Calculated properties

MnFeCoPd in Amm2; PBE; magnetization M: 2.18 μB per atom
CoCl2, sheet, -1.5% uniaxial strain along a shortest lattice vector; PBEsol; magnetization M: 1.00 μB per atom
AgCrP2Se6, two-dimensional crystal, uniaxially strained in-plane by +3.6%, normal to a shortest lattice vector, remaining dimensions unchanged; HSE06; magnetization M: 0.30 μB per atom
LuRh3Ni3P4 in P-6m2; PBE; magnetization M: 0.00 μB per atom
CoPt2Ni in P3m1; LDA; magnetization M: 0.79 μB per atom
LiMg6MnO8 in P4/mmm, +2% (100) biaxial strain; PBE; magnetization M: 0.25 μB per atom
VMoTe2 in P-3m1; PBEsol (remark: doubtful); magnetization M: 0.24 μB per atom
La2FeSnS6 in Fm-3m; PBEsol; magnetization M: 0.17 μB per atom